CS4Sc8 (space group R-3m) by r2SCAN -> K0 86 GPa
Ni5Ir4 (space group I4/mmm) by r2SCAN -> K0 275 GPa
YMgAuGa (space group F-43m) by r2SCAN -> K0 80 GPa
BaFMnP (space group P4/nmm) by r2SCAN -> K0 57 GPa
Mn4Pd5Cu (space group Pmmm) by r2SCAN -> K0 147 GPa
C3N3OTl (space group C2/c) by r2SCAN -> K0 13 GPa
Sc5Si3 (space group P63/mcm) by r2SCAN -> K0 92 GPa
Fe3Se4 (space group C2/m) by r2SCAN -> K0 28 GPa
Sr2Au3Al6 (space group P-62m) by r2SCAN -> K0 75 GPa
CsO7P2Yb (space group P2_1/c) by r2SCAN -> K0 44 GPa
NiRh2Sc4 (space group R-3m) by r2SCAN -> K0 110 GPa
B3CoNb (space group Cmcm) by r2SCAN -> K0 302 GPa
CoF3O (space group C2/m) by r2SCAN+U+rVV10 -> K0 46 GPa
Ba16N19Nb5 (space group P-1) by r2SCAN -> K0 61 GPa
AlMg3Sn4Sr2 (space group P-4m2) by r2SCAN -> K0 43 GPa
F7KTi2 (space group P2/m) by r2SCAN+U -> K0 85 GPa
TaPd6Cu (space group P4/mmm) by r2SCAN -> K0 197 GPa
CdIn2SiAs4 (space group I-42m) by r2SCAN+rVV10 -> K0 65 GPa
C6H8GdNO9S (space group P-1) by r2SCAN+rVV10 -> K0 24 GPa
GeI3Tl (space group Pnma) by r2SCAN+rVV10 -> K0 22 GPa
wurtzite HgSe (space group P63mc) by r2SCAN+rVV10 -> K0 53 GPa; vs experimental value: HgSe (F-43m): bulk modulus 53.8 GPa
AmNaO8W2 (space group I-4) by r2SCAN -> K0 78 GPa
Ca2O3Sc (space group Immm) by r2SCAN -> K0 138 GPa
AlBa2LaSe5 (space group Cmc2_1) by r2SCAN+rVV10 -> K0 39 GPa
MgPdAu4 (space group C2/m) by r2SCAN -> K0 141 GPa
YRhIrSi2 (space group I-4m2) by r2SCAN -> K0 176 GPa
NbRu3Ta4 (space group P4/mmm) by r2SCAN -> K0 253 GPa
BaO8Se2Zn (space group R-3) by r2SCAN -> K0 54 GPa
BCuO2 (space group I-42d) by r2SCAN -> K0 226 GPa
C11H11ClN2O2S (space group P-1) by r2SCAN+rVV10 -> K0 12 GPa
Bi3GeS6 (space group Cmc21) by r2SCAN+rVV10 -> K0 53 GPa
GeNSc3 (space group P4/mbm) by r2SCAN -> K0 121 GPa